{"formula": "Mn₃FeSn₂F₁₂", "sg": "#5", "xc": "r2SCAN+rVV10", "formation energy [eV per atom]": -2.60}
{"formula": "Sr₂CPNIBr", "sg": "#6", "xc": "DFT-r2SCAN", "formation energy [eV per atom]": -1.36}